Computed values

(2×1)-reconstructed silicon (100) surface with one fluorine atom bonded to each dimer atom, one impact of a neutral 25 eV F atom, θ = 0°, impact point 0.1 Å from the uppermost Si atom, impact parameter 0.59 Å to an F at +1.5 Å and 0.10 Å to an Si at 0 Å relative to the top, Ts = 0 K, depth positive below the highest host atom, negative above by r²SCAN molecular dynamics (remark: one trajectory, not a mean) -> kinetic energy of the projectile (at 0.6 fs) 25.24 eV, kinetic energy of the projectile (at 4.5 fs) 25.16 eV, kinetic energy of the projectile (at 8.5 fs) 24.04 eV, kinetic energy of the projectile (at 12.8 fs) 14.87 eV, kinetic energy of the projectile (at 16.9 fs) 9.65 eV, kinetic energy of the projectile (at 18.7 fs) 10.20 eV
fluorinated monoclinic HfO2(-111), with 18.3 F per nm², one impact of a neutral 25 eV Br atom, incident along the normal, on a line that passes 1.14 Å from F 1.0 Å above the top and 1.30 Å from Hf 0.5 Å below the top, slab at 0 K, depths below the host's highest atom, negative above it by r²SCAN molecular dynamics (remark: one trajectory, not a mean) -> kinetic energy of the projectile (at 52.5 fs) 6.51 eV, kinetic energy of the projectile (at 60.7 fs) 4.58 eV, kinetic energy of the projectile (at 120.3 fs) 1.54 eV, kinetic energy of the projectile (at 182.3 fs) 1.52 eV, kinetic energy of the projectile (at 215.3 fs) 1.53 eV, kinetic energy of the projectile (at 281.3 fs) 1.65 eV
bare (0001) face of Ru, one impact of a neutral 35 eV Ar atom, 0° off normal, aimed 0.1 Å from the uppermost Ru, initial line of flight 0.10 Å from top Ru and 1.48 Å from Ru at depth 2.0 Å, T_sub = 0 K, depth w.r.t. the uppermost host atom (+ below, − above) by r²SCAN molecular dynamics (remark: one trajectory, not a mean) -> kinetic energy of the projectile (at 1 fs) 35.03 eV, kinetic energy of the projectile (at 6 fs) 34.99 eV, kinetic energy of the projectile (at 11 fs) 34.88 eV, kinetic energy of the projectile (at 16 fs) 33.83 eV, kinetic energy of the projectile (at 21.4 fs) 20.36 eV, kinetic energy of the projectile (at 25.1 fs) 1.35 eV
adsorbate-free TiN(100), one impact of a neutral 35 eV Ar atom, normal incidence (polar angle 0°), impact parameter 0.1 Å to the highest atom (N), 0.10 Å to top N and 0.10 Å to Ti 2.2 Å below the top, slab temperature 0 K, depths below the host's topmost atom, negative above by r²SCAN molecular dynamics (remark: one trajectory, not a mean) -> kinetic energy of the projectile (at 37.2 fs) 0.49 eV, kinetic energy of the projectile (at 63.5 fs) 1.58 eV, kinetic energy of the projectile (at 100.1 fs) 3.71 eV, kinetic energy of the projectile (at 113.6 fs) 6.43 eV, kinetic energy of the projectile (at 124.9 fs) 7.24 eV, kinetic energy of the projectile (at 146.8 fs) 7.27 eV
adsorbate-free MgO(100), one impact of a neutral 50 eV Ar atom, normal incidence (polar angle 0°), impact parameter 0.1 Å to the highest atom (O), 0.09 Å to top O and 0.10 Å to Mg 2.1 Å below the top, slab temperature 0 K, depths below the host's topmost atom, negative above by r²SCAN molecular dynamics (remark: one trajectory, not a mean) -> kinetic energy of the projectile (at 0.8 fs) 50.03 eV, kinetic energy of the projectile (at 5 fs) 49.92 eV, kinetic energy of the projectile (at 9.2 fs) 48.73 eV, kinetic energy of the projectile (at 13.5 fs) 41.22 eV, kinetic energy of the projectile (at 18.6 fs) 22.73 eV, kinetic energy of the projectile (at 27.3 fs) 6.01 eV
unsupported monolayer h-BN, one impact of a neutral 5 eV Cl atom, θ = 0°, impact point 0.1 Å from the uppermost B atom, impact parameter 0.10 Å to a top-level B and 1.38 Å to a top-level N, Ts = 0 K, depth positive below the highest host atom, negative above by r²SCAN molecular dynamics (remark: one trajectory, not a mean) -> kinetic energy of the projectile (at 1.3 fs) 5.24 eV, kinetic energy of the projectile (at 13.1 fs) 5.24 eV, kinetic energy of the projectile (at 24.9 fs) 4.91 eV, kinetic energy of the projectile (at 39.2 fs) 1.45 eV, kinetic energy of the projectile (at 41.2 fs) 0.79 eV, kinetic energy of the projectile (at 81.5 fs) 0.58 eV
amorphous SiO2 with 4.1 Si-CH3 per nm², one impact of a neutral 25 eV Kr atom, incident along the normal, aimed at a point 0.1 Å from the highest Si atom, on a line that passes 1.28 Å from H 1.7 Å above the top and 1.40 Å from C 0.8 Å above the top, slab at 0 K, depths below the host's highest atom, negative above it by r²SCAN molecular dynamics (remark: the total energy wasn't well conserved; one trajectory, not a mean; a learned potential made the glass) -> kinetic energy of the projectile (at 1.3 fs) 25.01 eV, kinetic energy of the projectile (at 10.3 fs) 24.91 eV, kinetic energy of the projectile (at 19.3 fs) 24.21 eV, kinetic energy of the projectile (at 28.3 fs) 22.17 eV, kinetic energy of the projectile (at 37.3 fs) 18.67 eV, kinetic energy of the projectile (at 47.8 fs) 10.64 eV
bare a-Al₂O₃ surface, one impact of a neutral 15 eV Ar atom, normal incidence (polar angle 0°), impact parameter 0.1 Å to the highest atom (O), 0.10 Å to top O and 1.49 Å to Al 0.5 Å below the top, slab temperature 0 K, depths below the host's topmost atom, negative above by r²SCAN molecular dynamics (remark: the total energy wasn't well conserved; one trajectory, not a mean; a learned potential made the glass) -> kinetic energy of the projectile (at 97.1 fs) 0.04 eV, kinetic energy of the projectile (at 138.9 fs) 0.16 eV, kinetic energy of the projectile (at 180.9 fs) 0.20 eV, kinetic energy of the projectile (at 222.9 fs) 0.21 eV, kinetic energy of the projectile (at 264.9 fs) 0.20 eV, kinetic energy of the projectile (at 306.9 fs) 0.18 eV